Simulation summary

CuZn3Te4(10-10) surface [No. 186] | GGA-PBE | γ_surf: 0.24 J/m^2
dihafnium sulfide (Hf2S) [No. 164], (0001) slab | r²SCAN | γ_surf: 1.43 J/m^2
La2Ir3Al(01-12) surface [No. 166], same orientation, cut at a different position | GGA-PBE | γ_surf: 1.24 J/m^2
Pd2ZrGa [Fm-3m], (331) surface | r²SCAN | γ_surf: 1.55 J/m^2